Calculated properties

Al1 Na1 Te2 in #15; r²SCAN+rVV10; total magnetic moment per atom: 0.00 μ_B/atom
Cl1 Pb1 Se1 Tl1 in #129; r²SCAN+rVV10; ΔHf: -0.91 eV atom⁻¹
Au3 Hg1 Sr2 in #187; r²SCAN; ΔHf: -0.73 eV atom⁻¹
Cs1 Se4 Zr2 in #11; r²SCAN+rVV10; ρ: 4.79 g/cm³; ΔE vs. competing phases: -29 meV/atom; E_coh: 5.02 eV atom⁻¹; N(EF): 0.37 per eV per atom
Mo2P3 in P-6m2; r²SCAN; orientationally averaged coefficient of linear thermal expansion αL at 300 K from fully quasiharmonic r²SCAN calculations: 4.8 ×10⁻⁶ K⁻¹; r²SCAN percentage of the remaining modes' thermal expansion offset at 300 K by modes that stiffen with increasing volume: 0.0 %
Cu3 Na1 Te2 in #166; r²SCAN; high-frequency dielectric constant: 10.07; minimum optical phonon frequency at q = 0: 30 cm⁻¹; highest optical phonon frequency for q → 0 including the nonanalytic term: 203 cm⁻¹
Pb1 Pd1 in #194; r²SCAN; total magnetic moment per atom: 0.00 μ_B/atom
As1 Pd1 Po1 in #198; r²SCAN+rVV10; ρ: 9.68 g/cm³; ΔE vs. competing phases: 72 meV/atom; E_coh: 3.55 eV atom⁻¹; N(EF): 0.46 per eV per atom
Th1 Zn4 in #139; r²SCAN; r2SCAN electron-phonon resistivity at 300 K in the lowest-resistivity direction: 18.92 μΩ-cm; r2SCAN electrical resistivity anisotropy ratio (max/min): 1.17; r2SCAN electron-phonon resistivity at 77 K in the Ziman approximation: 4.06 μΩ-cm; temperature coefficient of the phonon-limited resistivity at 300 K in r2SCAN: 0.35 % per K; τ_Drude(300 K): 9.1 fs; Drude plasma frequency calculated with r2SCAN: 5.19 eV
AlTaO4 in Pbcn, temperature: 300; r²SCAN; maximum directional lattice thermal conductivity at 300 K from the Boltzmann transport equation with r2SCAN: 13.71 W/(m K); isotopically pure average lattice thermal conductivity at 300 K (r2SCAN, BTE): 11.16 W/(m K); four-phonon scattering fraction for heat-carrying modes at 300 K from the Boltzmann transport equation with r2SCAN: 4 %; thermal-conductivity-weighted median phonon mean free path at 300 K from r2SCAN BTE calculations: 44.0 nm
RaHfS3 in I4/mcm; r²SCAN+rVV10; volume per atom: 25.0 A^3/atom
monoclinic Ag2Mo2O7 in P21/c; r²SCAN; ρ: 5.82 g/cm³; ΔE vs. competing phases: -2 meV/atom; E_coh: 4.95 eV atom⁻¹
Ba6 Hf1 O18 Ti5 in #38; at 0 K, r²SCAN+rVV10; max. clamped EO coefficient rij: 40.03 pm/V; clamped Pockels figure of merit n³r maximised over direction: 452.6 pm/V; maximum clamped n³r/ε (ε along the applied field): 8.53 pm/V
KB5C in P4/nmm; r²SCAN; calculated Eg: 1.15 eV
C3 Mo2 Sc1 in #194; r²SCAN; ΔHf: -0.35 eV atom⁻¹
Ge1 H1 K1 Si1 in #156; r²SCAN; volume per atom: 20.7 A^3/atom